Simulation summary

[r2SCAN+rVV10] iPrOH adsorbed on α-cristobalite SiO2(101) with 2.4 OSiMe3 and 2.4 OH per nm², coverage 0.61 per nm², intact (remark: one of several forms of this termination): distortion energy of the surface on adsorption = 0.16 eV, energy cost of distorting the adsorbate from its free geometry to its adsorbed geometry = 0.01 eV, adsorbate-surface interaction energy E_int at the adsorbed geometry = -1.00 eV, nonlocal correlation contribution to the adsorption energy (dispersion) = -0.36 eV
[r2SCAN+rVV10] Zr(NMe2)4 adsorbed on Si(100)-(2×1), with one H on each dimer atom, intact molecule, surface coverage 0.85 nm^-2: distortion energy of the surface on adsorption = 0.01 eV, energy cost of distorting the adsorbate from its free geometry to its adsorbed geometry = 0.02 eV, adsorbate-surface interaction energy E_int at the adsorbed geometry = -0.67 eV, nonlocal correlation contribution to the adsorption energy (dispersion) = -0.52 eV
[r2SCAN+rVV10] ClF₃ adsorbate on a bare m-HfO₂(-111) slab, intact molecule, surface coverage 0.76 nm^-2 (remark: at best metastable, as a reacted form is lower in r2SCAN+rVV10): distortion energy of the surface on adsorption = 0.56 eV, energy cost of distorting the adsorbate from its free geometry to its adsorbed geometry = 0.78 eV, adsorbate-surface interaction energy E_int at the adsorbed geometry = -3.22 eV, nonlocal correlation contribution to the adsorption energy (dispersion) = -0.29 eV, change in zero-point energy upon adsorption = 0.02 eV, maximum harmonic frequency of the adsorbate = 602 1/cm
[r2SCAN+rVV10] 1-dimethylamino-2-propanol adsorbed on hydroxylated α-Al2O3(0001), with 15.3 bridging OH per nm², intact molecule, surface coverage 0.73 nm^-2: distortion energy of the surface on adsorption = 0.12 eV, energy cost of distorting the adsorbate from its free geometry to its adsorbed geometry = 0.22 eV, adsorbate-surface interaction energy E_int at the adsorbed geometry = -1.38 eV, nonlocal correlation contribution to the adsorption energy (dispersion) = -0.39 eV